## α-quartz SiO2(0001) with 9.7 geminal silanols per nm², band of the antisymmetric Si-O stretch of O bonded to two Si (one mode per cell) at the reacting site after the step O-H* + SiMe3(NMe2) → O-SiMe3* + HNMe2, 1.4 nm² cell
DFT (PBEsol) results
remark: such values missed their lab check in r2SCAN+rVV10; the product may have lower forms
harmonic vibrational wavenumber ν̃: 979 cm⁻¹